First-principles data

Crystal  Space group  Theory  Remark  Result
Ni$_{2}$CoS$_{6}$  Pnnm, orthorhombic  r2SCAN meta-GGA  -  maximum atomic magnetic moment μ$_{max}$ 1.21 Bohr magnetons; saturation magnetic polarisation J$_{s}$ 0.00 T; FM stabilisation energy against the most favourable competing order -3 meV per magnetic atom
LiMg$_{8}$Mn$_{2}$ScV$_{3}$O$_{15}$  Cm, monoclinic  r²SCAN+U  -  maximum atomic magnetic moment μ$_{max}$ 4.16 Bohr magnetons; FM stabilisation energy against the most favourable competing order -129 meV per magnetic atom
CaVC  P$\bar{1}$, triclinic  r2SCAN meta-GGA  -  maximum atomic magnetic moment μ$_{max}$ 0.08 Bohr magnetons; saturation magnetic polarisation J$_{s}$ 0.01 T; modulus of the electron spin polarization P(E$_{F}$) 1 %
FeTe$_{2}$ (iron ditelluride)  Pa$\bar{3}$, cubic  r²SCAN+rVV10  -  maximum atomic magnetic moment μ$_{max}$ 3.00 Bohr magnetons; saturation magnetic polarisation J$_{s}$ 0.00 T; modulus of the electron spin polarization P(E$_{F}$) 0.00 %; FM stabilisation energy against the most favourable competing order -32 meV per magnetic atom
FeRhAl2  I4/mmm  r2SCAN meta-GGA  -  maximum atomic magnetic moment μ$_{max}$ 2.16 Bohr magnetons; saturation magnetic polarisation J$_{s}$ 0.00 T; modulus of the electron spin polarization P(E$_{F}$) 0.00 %
TiV$_{2}$Al  F$\bar{4}$3m, cubic  r2SCAN meta-GGA  -  maximum atomic magnetic moment μ$_{max}$ 2.02 Bohr magnetons; saturation magnetic polarisation J$_{s}$ 0.02 T; modulus of the electron spin polarization P(E$_{F}$) 30 %
Cu$_{4}$(SO$_{4}$)Se  P$\bar{1}$, triclinic  r²SCAN+rVV10  -  maximum atomic magnetic moment μ$_{max}$ 0.72 Bohr magnetons; saturation magnetic polarisation J$_{s}$ 0.00 T; modulus of the electron spin polarization P(E$_{F}$) 0.00 %; FM stabilisation energy against the most favourable competing order -11 meV per magnetic atom
CrNbO$_{5}$  P$\bar{1}$, triclinic  r²SCAN+U+rVV10  -  maximum atomic magnetic moment μ$_{max}$ 0.87 Bohr magnetons; saturation magnetic polarisation J$_{s}$ 0.00 T; FM stabilisation energy against the most favourable competing order -4 meV per magnetic atom
Ca$_{2}$Co$_{3}$RuGa$_{3}$Ge  Pmm2, orthorhombic  r2SCAN meta-GGA  -  maximum atomic magnetic moment μ$_{max}$ 1.27 Bohr magnetons; saturation magnetic polarisation J$_{s}$ 0.00 T; modulus of the electron spin polarization P(E$_{F}$) 0.00 %
AlTiS$_{3}$  P$\bar{3}$m1, trigonal  r²SCAN+rVV10  the magnetic order is undecided  maximum atomic magnetic moment μ$_{max}$ 0.70 Bohr magnetons; saturation magnetic polarisation J$_{s}$ 0.00 T; modulus of the electron spin polarization P(E$_{F}$) 0.00 %; FM stabilisation energy against the most favourable competing order -1 meV per magnetic atom
Nb$_{3}$MnP$_{4}$  P6$_{3}$/mmc, hexagonal  r²SCAN+rVV10  -  maximum atomic magnetic moment μ$_{max}$ 3.80 Bohr magnetons; saturation magnetic polarisation J$_{s}$ 0.00 T; modulus of the electron spin polarization P(E$_{F}$) 0.00 %; FM stabilisation energy against the most favourable competing order -80 meV per magnetic atom
MnSnVO6  P312  r²SCAN+U+rVV10  -  maximum atomic magnetic moment μ$_{max}$ 2.60 Bohr magnetons; saturation magnetic polarisation J$_{s}$ 0.51 T; FM stabilisation energy against the most favourable competing order 1 meV per magnetic atom